Calculated properties

According to DFT (LDA), gadolinia (Ia-3) has a ΔEf of -3.80 eV/atom. As measured, Gd2O3 (Ia-3) has a formation enthalpy of -1820 kJ/mol, or -3.77 eV/atom.
According to rVV10, orthorhombic calcium chloride (Pnnm) has a ΔEf of -2.64 eV/atom. When it is measured, the formation enthalpy is -190 kcal/mol.